{"formula": "reaction of SiCl(CH₃)(OCH₃)₂ with CH₃OH to form SiCl(OCH₃)₃ and CH₄ in the gas phase", "xc": "transition-state theory with Eckart tunneling on PBE0-D3(BJ)//ωB97X-D3(BJ)", "remark": "the same calculation in ωB97M-V missed its lab check on rates", "log10 of the rate constant in cm³ molecule⁻¹ s⁻¹ (100 °C, high-pressure limit)": -36.4, "log10 of the rate constant in cm³ molecule⁻¹ s⁻¹ (200 °C, high-pressure limit)": -32.1, "log10 of the rate constant in cm³ molecule⁻¹ s⁻¹ (300 °C, high-pressure limit)": -29.2, "log10 of the rate constant in cm³ molecule⁻¹ s⁻¹ (400 °C, high-pressure limit)": -27.1}